{"compound": "HgCr2O4", "space_group": "I41/amd", "system": "-3% biaxial strain in the (100) plane, other dimensions held", "method": "HISS", "net magnetic moment μ [μB per atom]": 0.00}
{"compound": "Ga2 Pb1 Pt2", "space_group": "P63/mmc, no. 194", "method": "PBEsol", "lowest zone-center optical phonon frequency (negative if imaginary) [cm-1]": 43.60}
{"compound": "RbBr3", "space_group": "R-3m", "system": "on the lattice of KBr3", "method": "MS2", "calculated minimum direct band gap [eV]": 2.940}
{"compound": "Hf5 Te4", "space_group": "I4/m, no. 87", "system": "+1% (001) biaxial strain, out-of-plane dimension fixed", "method": "r²SCAN", "density of states N(E) averaged over approximately EF ± 0.2 eV [states/eV per atom]": 0.542, "strain energy per atom [meV per atom]": 2.747, "mean in-plane stress (negative in compression) [GPa]": 1.757}
{"compound": "Heusler Co2FeIn", "space_group": "Fm-3m, no. 225", "method": "PET-OMat-S (machine-learned potential)", "VRH shear modulus G [GPa]": 57.40, "isotropic Young's modulus in the Voigt–Reuss–Hill (VRH) scheme [GPa]": 153.5, "elastic modulus C11 [GPa]": 196.9, "elastic modulus C12 [GPa]": 137.3, "elastic modulus C44 [GPa]": 88.84, "polycrystalline Poisson's ratio ν (Hill average)": 0.337}
{"compound": "As4 Cd2 Ge1 Sn1", "space_group": "Ama2, no. 40", "method": "TM", "remark": "doubtful: it includes the strain energy of another functional's geometry", "formation energy per atom [eV atom⁻¹]": 0.03}
{"compound": "CrRhPtPd", "space_group": "P4mm", "system": "+1.5% biaxial strain in the (100) plane", "method": "PBEsol", "net magnetic moment μ [μB per atom]": 0.00}
{"compound": "Hg3 Se3 Te1 Zn1", "space_group": "Pm, no. 6", "method": "Stillinger-Weber (force field)", "volume per atom [Å^3/atom]": 28.1}
{"compound": "In1 Ir1 Rh1 Ti1", "space_group": "I-4m2, no. 119", "method": "PBEsol", "density of states N(E) averaged over approximately EF ± 0.2 eV [states/eV per atom]": 0.302, "Fermi-surface average of vF [10⁵ m/s]": 6.331}
{"compound": "Ge5Se7", "space_group": "C2/m", "system": "+1% uniaxial strain along [100]", "method": "PBEsol", "strain energy per atom [meV per atom]": 0.260, "applied uniaxial stress (σ > 0 for tension) [GPa]": 0.430}
{"compound": "NaAc2FeS6", "space_group": "Fm-3m", "method": "HSE06", "calculated Eg [eV]": 0.00}
{"compound": "FeB-type hafnium monosilicide", "method": "HSE06", "elastic-constant Debye temperature TD [K]": 415.6}